Calculated properties

Sr4Al5Si6 (strontium aluminum silicide) (Cmc21, no. 36) was studied in r2SCAN, where its number of electrons in occupied 3p states per Al atom equals 2.0, its aluminum 3p band centre (filled states only, Fermi level at zero) equals -4.42 eV, its number of electrons in occupied 3p states per Si atom equals 3.4 and its silicon 3p band centre (filled states only, Fermi level at zero) equals -2.78 eV.